Calculated properties

We ran RPBE//rev-vdW-DF2 on SiH3* on Mo(110) at an acac precoverage of 2.3 nm⁻² (1.75 nm² cell, acac: acetylacetonate) (remark: the same calculation in rev-vdW-DF2 missed its lab check on clean surfaces; the layer has a lower arrangement that the search missed) and found that its formation energy relative to SiH4(g) and H2(g) is -1.08 eV. When the reaction P-O + H2S → P-SH + H-O of one molecule with one P-O bond in P-doped amorphous SiO2 (PSG) with eight Si atoms for every P atom (simulation cell Si32P4O74) (for cleavage of an individual 1.58 Å P–O bond chosen for a low-lying transition state, target P bearing 4 O, departing O shared by 1 P and 1 Si, bridging angle 143°) is calculated with r²SCAN+rVV10 (remark: this method missed its lab check on reaction energies; the glass is a bond-switching model), the energy change on reaction, starting from the free gas and the gas-free glass (negative when favoured) is -0.08 eV. We ran ωB97M-V//ωB97X-D3(BJ) on the gas-phase dissociation W(CO)5(py)⁻ → W(CO)4(py)⁻ + CO (py: pyridine) (remark: not checked against measurements) and found that its reaction energy for dissociation at 0 K is 1.02 eV. When a single Ir adatom on bare C54-TiSi2(001) is calculated with r²SCAN+rVV10 (remark: this method missed its lab check on metal adatoms; a lower site may have been missed; the adatom is metastable, as it's lower once it enters or rearranges the surface; the thin slab distorts; the surface is metastable, as it has a lower form), the adatom binding energy relative to the free atom (negative = bound) is -7.614 eV. We ran r²SCAN+rVV10 on one H2O molecule in non-crystalline LaAlO3 (guest stationary in the most stable position of one cell, its centre 2.26 Å from the nearest atom of the empty glass, nearest guest–host pair H–O at 1.44 Å) (remark: a learned potential made the glass; for the intact gas, which may also react with the glass; a lower site may be missing) and found that its highest harmonic frequency from the guest-only partial Hessian is 3110 cm⁻¹, its harmonic wavenumber ν̃ of the 2nd highest guest mode in a rigid glass matrix is 2340 cm⁻¹, its ω_harm of the guest (3rd highest mode, fixed host) is 1660 cm⁻¹, its ω_harm of the guest (4th highest mode, fixed host) is 1160 cm⁻¹, its ω_harm of the guest (5th highest mode, fixed host) is 1000 cm⁻¹ and its ω_harm of the guest (6th highest mode, fixed host) is 900 cm⁻¹. When the reaction Si-H + H2S → Si-SH + H2 of one molecule with one Si-H bond in amorphous H12Si108 (a-Si:H, 10 at.% H) (single bond picked as typical, 1.49 Å, attacked Si with H/Si neighbour counts 1/3, leaving H with 1 Si neighbours) is calculated with PBE0-D3(BJ) on r²SCAN+rVV10 geometries (remark: the same calculation in r2SCAN+rVV10 missed its lab check on reaction energies; a learned potential made the glass; some cells of the glass have a lower form), the ΔE_rxn (vs. free molecule + empty glass, by-product removed to the gas phase, negative = favourable) is 0.15 eV. We ran ωB97X-D3(BJ) on the gas-phase ligand exchange Ru(Me-amd)2(CO)2 + BCl3 → Ru(Me-amd)Cl(CO)2 + BCl2N(C(CH3)(NCH3))(CH3) (Me-amd: N,N'-dimethylacetamidinate) and found that its internuclear separation of the reacting Ru–N bond in the first reactant is 2.09 Å, its MBO of the reacting Ru–N bond in reactant 1 is 1.02, its Ru Hirshfeld charge (first reactant) is 0.42 e, its R_B–Cl (reacting bond in reactant 2) is 1.74 Å, its second-reactant Mayer bond order for the B–Cl bond that undergoes reaction is 1.33 and its boron partial charge in reactant 2 (Hirshfeld scheme) is 0.16 e. When the reaction Ge* + 4 Hacac(g) → Ge vacancy holding 4 H + Ge(acac)4(g) at a top Ge atom (originally bonded to 5 O) on pristine rutile GeO2(110) (1.43 nm² surface cell) is calculated with rev-vdW-DF2//r²SCAN+rVV10 (remark: r2SCAN+rVV10 missed its lab check on which materials etch; sensitive to the slab's thickness), the energy of the overall reaction per atom removed is -0.63 eV. We ran r²SCAN ΔSCF on an O atom (neighbours Ga at 1.92 Å (which has 4 O), Zn at 1.95 Å (3 O), Zn at 2.00 Å (4 O), Ga at 2.12 Å (5 O); 2.38 Å from the defect) at an O vacancy holding two H (charge 0; as two H on metals; the missing O was bonded to 2 Ga and 1 Zn; nearest metals Ga at 2.0 Å, Zn at 2.0 Å, Ga at 2.3 Å, Ga at 3.2 Å and Ga at 3.2 Å) in gallium zinc oxide (amorphous, 2 Ga per 1 Zn) (remark: not checked against measurements; a learned potential made the glass) and found that its O 1s core-level binding energy shift relative to the O average in the defect-free film is 0.48 eV. We ran r²SCAN ΔSCF on an Al atom (bonded to 5 O at 1.79 to 2.01 Å and 1 Cl at 2.49 Å; bonded to the added Cl; 3.5 Å into the amorphous Al2O3 from the electrode's outer plane) at interstitial Cl (2.2 Å into the amorphous Al2O3 from the electrode's outer plane) in a stack of Mo(110)/a-Al2O3/Mo(110) MIM structure with 6.2 added oxygen atoms per nm² (remark: atoms' shifts narrowly missed their lab check; one small model of the interface; the stack has a lower, rebuilt form; includes a wider rearrangement of the stack; the shift's zero is unsure by a few tenths of an eV; the frozen core made Al's shifts 12% off in test molecules) and found that its Al 2p XPS peak shift toward higher binding energy relative to the mean line of defect-free a-Al2O3 at 3–5.5 Å from the metal is -0.03 eV. We ran harmonic transition-state theory on rev-vdW-DF2 on the surface step AlH(CH3)2F* + RuF4* → Ru(CH3)F4* + AlH(CH3)F* on the Al/Ru-terminated (110) face of RuAl (remark: this method missed its lab check on barriers; only an estimate, as no saddle converged) and found that its log₁₀(k_1/s⁻¹), forward step, per site with θ = 1 for each adsorbed reactant, T = 200 °C is 1.5, its log₁₀(k_1/s⁻¹), forward step, per site with θ = 1 for each adsorbed reactant, T = 300 °C is 3.5, its log₁₀(k_1/s⁻¹), forward step, per site with θ = 1 for each adsorbed reactant, T = 400 °C is 4.9 and its log10 of the backward rate constant in site⁻¹ s⁻¹ at 300 °C and unit coverages is -0.8. We ran rev-vdW-DF2 on the band of the Ge-H stretch of GeH3 bonded to Si (the lower in wavenumber of 2 such; one mode per cell) at the reacting site after the step GeH4(g) → GeH3* + H* (at the two atoms of one dimer (bare Si and bare Sn)) on clean, 2×1-reconstructed (001) face of silicon (cell area 2.4 nm²) (remark: the product may have lower forms) and found that its harmonic frequency is 2013 cm⁻¹. We ran transition-state theory with Eckart tunneling on ωB97M-V//ωB97X-D3(BJ) on the protonolysis reaction Pt(NH2)2F4(g) + NH3(g) → Pt(NH2)3F3(g) + HF(g) (remark: this method missed its lab check on rates; spin-contaminated; a species has a lower, rearranged form; part of the path wasn't followed, so the barrier may be higher) and found that its log10 of the ratio of reaction rate to collision rate at 100 °C in the high-pressure limit is -16.5, its log10 of the ratio of reaction rate to collision rate at 200 °C in the high-pressure limit is -14.2, its log10 of the ratio of reaction rate to collision rate at 300 °C in the high-pressure limit is -12.7 and its log10 of the ratio of reaction rate to collision rate at 400 °C in the high-pressure limit is -11.7. When the ligand transfer F* + SiCl3(CH3) → Cl* + SiFCl2(CH3), which hands Cl to a top Sc atom (originally bonded to 5 F) on ScF3(100) (5-fold-coordinated site) (1.62 nm² surface cell) is calculated with transition-state theory on rev-vdW-DF2//r²SCAN+rVV10 (remark: r2SCAN+rVV10 missed its lab check on barriers; the barrier may be largely the molecule's release from another site), the base-10 logarithm of the forward rate per unoccupied site in s⁻¹, from the gas at 1 Torr, 150 °C is 2.8, the base-10 logarithm of the forward rate per unoccupied site in s⁻¹, from the gas at 1 Torr, 250 °C is 2.3, the base-10 logarithm of the forward rate per unoccupied site in s⁻¹, from the gas at 1 Torr, 350 °C is 2.0, the base-10 logarithm of the forward rate constant in s⁻¹ at 150 °C, with the adsorbed state as the initial state is 7.9, the base-10 logarithm of the forward rate constant in s⁻¹ at 250 °C, with the adsorbed state as the initial state is 8.7 and the base-10 logarithm of the forward rate constant in s⁻¹ at 350 °C, with the adsorbed state as the initial state is 9.2. We ran transition-state theory on r²SCAN+rVV10 on the reaction In(CH3)2* → InCH3* + CH3* (decomposition of an adsorbed fragment; the group's CH3 moves to a surface Al atom that is three or more bonds from its site, and its In atom bonds to a surface As atom that is two bonds from its site) at two bonded surface atoms (Al-CH3 and As-In(CH3)2) on otherwise unpassivated AlAs(110) surface (1.36 nm² surface cell) (remark: this method missed its lab check on barriers) and found that its log k (base 10, s⁻¹), 400 °C is 10.8, its log k (base 10, s⁻¹), 550 °C is 11.0 and its log k (base 10, s⁻¹), 700 °C is 11.2. When an excess nitrogen atom in a-W64B20N16 (average over simulation cells) is calculated with r2SCAN (remark: not checked against measurements; a site's energy may be too low, if the glass itself settled; a most stable site has a host atom moved to another place, and a lower one may have been missed; a cell of the glass isn't fully settled; the settled glass's own saddles weren't calculated, which makes the barrier unsure; exchange with the host's own atoms wasn't searched, and may be easier; a learned potential made the glass), the zero-point energy correction to the activation energy for diffusion is -0.02 eV. When the band of the Si-N stretch of N bonded to three Al and Si (mixed with the symmetric Al-N stretch of N bonded to three Al and Si; skeletal bend at Al bonded to four N; one mode per cell) at the reacting site after the step SiMe3(NMe2) → SiMe3* + NMe2* on bare AlN(10-10) surface with no adsorbates (cell area 0.9 nm²) is calculated with PBEsol (remark: the product may have lower forms), the mean internuclear distance r of the bonds taking part in the stretch is 1.788 Å. We ran a mean-field microkinetic model on RPBE//rev-vdW-DF2 (worse than guessing on published processes) on rhodium thermal ALD on Rh(111), metal precursor [RhCl(CO)2]2, co-reactant H2 (doses: 10 Pa for 2 s then 100 Pa for 10 s, with 5 s purges) (remark: this model missed its lab check; the model has no sink for the precursor's carbon, so any that stays limits growth; self-limited growth) and found that its net GPC (Rh, 100 °C) is 1.9 atoms/nm². When Zr-doped GaN (P63mc, 2.78% of Ga sites substituted, 1.2×10²¹ cm⁻³) (non-SOC calculation, ordered array of neutral impurities, host at its undoped r2SCAN lattice constants) is calculated with LAK on r²SCAN geometries (remark: not checked against measurements), the Fermi velocity relative to that of the undoped band, corrected for supercell zone folding is 0.94, the Fermi-surface spectral weight of the unfolded band is 90 %, the site-projected band weight on Zr (Fermi surface) is 5.2 % and the wavefunction weight of the undoped band on the replaced atom at k_F is 1.0 %. When a nearest-neighbor O(P)–V(Ga) pair in zinc-blende gallium(III) phosphide in F-43m, no. 216 (charge -2, atom: P with 3 Ga at 2.31 to 2.32 Å, 2.1 Å from the defect) is calculated with PBEsol ΔSCF on r²SCAN geometries (remark: such values missed their lab check, which had only other elements; one k-point can split like atoms by about 0.3 eV), the P 2p core-level binding energy shift from the defect-free crystal is -1.30 eV. When the Ge(La) defect in hexagonal lanthana (charge 0, spin 1/2, about C3v symmetry, nucleus: La with 7 O at 2.39 to 2.74 Å, 5.78 Å from the atom with the most spin, mean of 3 alike) is calculated with PBEsol on HSE06 geometries (remark: this charge is never the stable one; the isotropic part lacks core polarization), the A_iso(¹³⁹La) is 9.27 MHz and the ¹³⁹La dipolar hyperfine term A_dip (A∥ = A_iso + 2A_dip) is 0.50 MHz. When Hf0.5Zr0.5O2:(Ca,Ta) in the polar Pca2₁ phase, on 6.25% and 12.5% of cation sites respectively (stress-free, one Hf13Zr13Ta4Ca2O64 SQS, most favourable unconstrained ferroelectric reversal path identified in a cell of 32 f.u.) is calculated with HSE06 on r²SCAN+rVV10 geometries, the computed E_gap (at the transition state) is 5.33 eV. When the reaction SiH2Cl2* → SiHCl2* + H* on Si-terminated NbSi2(10-12) precovered with 3.9 N(CH3)2 per nm² (surface cell area 1.53 nm²) is calculated with optB88-vdW//rev-vdW-DF2 (remark: the same calculation in rev-vdW-DF2 missed its lab check on clean surfaces' barriers; an adsorbed state may be short-lived; it may split as it lands; the surface itself rearranges; the layer rearranges into a higher form than its reference, and a lower one may exist; getting through the layer probably has a higher barrier), the transition-state energy relative to the adsorbed reactant is 0.32 eV. We ran DLPNO-CCSD(T)/CBS//B3LYP-D4 plus ωB97M-V/SMD solvation on the aqueous cleavage of the Si-N bond of SiF3-N(CH3)2 (a cluster model of SiCN) by F⁻ (3 further explicit waters, etchant at 1 mol/L, associative path) (remark: this method missed its lab check; the change with temperature is unreliable; rough, as its top isn't a saddle; ωB97M-V's Si-N barriers are far below those from measured etch rates) and found that its log10 of the per-bond transition state theory rate in s⁻¹ at 80 °C in 1 M etchant is 5.2. We ran r2SCAN on a nearest-neighbor N(i)–N(i) pair in wurtzite gallium(III) nitride (charge +1, C1 symmetry, local vibrational mode: the 5th highest of 7, in a phonon gap) and found that its fraction of the mode's kinetic energy on the other of the two defect N atoms is 0.03. When the reaction Ru(CH2CHCHCH2)(PhEt)* → Ru(cyclo[C(CHCH3)CHCHCHCHCH])(CH2CHCHCH2)* + H* on Ru(0001) precovered with 7.5 H per nm² (1.59 nm² cell, PhEt: ethylbenzene) is calculated with rev-vdW-DF2, the ZPVE correction to the forward barrier height is -0.12 eV. When a W atom (in F5W; bonded to 5 F, and to S of the surface) of the adsorbed product of the step S-H* + WF6 → S-WF5* + HF on Ge(100)-(2×1), with one SH and one H on each dimer, and every SH on the same side of the row (coverage 0.78 per nm²) is calculated with HSE06 ΔSCF on r²SCAN+rVV10 geometries (remark: not checked against measurements; the product may have lower forms; less sure, as electrons probably drifted into a level that the hole pulls down; less sure for a transition metal in a compound), the W 4f7/2 BE shift from W with 6 bonded F neighbors in WF6 vapor is -5.56 eV. We ran PBEsol with a finer k-mesh on r²SCAN+rVV10 geometries on a short-circuited V(001)/PbZr0.5Ti0.5O3(001)/V(001) capacitor with a tetragonal P4mm film (16 cation planes thick, ending in (Zr,Ti)O2 below and PbO above, ordered alloy, bcc V strained to fit the film, single domain, at the bottom electrode) (remark: the same calculation in r2SCAN+rVV10 missed its lab check; the electrode is strained by up to 5.3%; a band edge is near the Fermi level in r2SCAN+rVV10, so carriers may spill into the film; an interface reacted; carriers spilled into the film in r2SCAN+rVV10, so barriers and fields reflect a pinned band edge, not the interface; includes any change in the interface's bonding) and found that its switching-induced shift of the electron injection barrier (P away from minus toward the electrode) is 0.33 eV. When the reaction O-H* + InMe3 → O-InMe2* + CH4 (first ligand exchange) on hydroxylated monoclinic HfO2(-111), with 2.3 terminal OH, 2.3 bridging OH and 2.3 H2O per nm² (1.31 nm² cell) is calculated with r²SCAN+rVV10 (remark: not checked against measurements), the ΔE_rxn from the separated reactants to the separated products is -2.26 eV, the E_rxn with the gaseous product still adsorbed, relative to the separated reactants is -2.46 eV and the product desorption energy is 0.20 eV. We ran DD-RSH-CAM on the Ga(Nb) defect in B-niobium(V) oxide and found that its displacement of Ga from the lattice site in charge state 0 is 0.31 Å. When dissociation of adsorbed CH3C into CH2C* and H* on Al-terminated NiAl(100) is calculated with rev-vdW-DF2 (remark: not checked against measurements), the reaction energy relative to isolated adsorbed species, without coadsorbate interactions is 0.03 eV. When a nearest-neighbor Ge(Si)–S(O) pair in low quartz (silicon dioxide) (charge -1, spin 1/2, about C1 symmetry, nucleus: S with 1 Si at 2.03 Å and 1 Ge at 2.39 Å, part of the defect, 2.39 Å from the atom with the most spin) is calculated with HSE06 (remark: a lower, rearranged state exists), the quadrupole coupling constant (QCC) eQV_zz/h for sulfur-33 is 20.4 MHz, the η_EFG is 0.21, the Voronoi spin population of the atom is 0.306 electrons, the l = 0 projected spin population in the atom's PAW sphere is 0.014 electrons, the p-projected spin magnetization within the atom's PAW sphere is 0.194 electrons and the d-projected spin magnetization within the atom's PAW sphere is 0.004 electrons.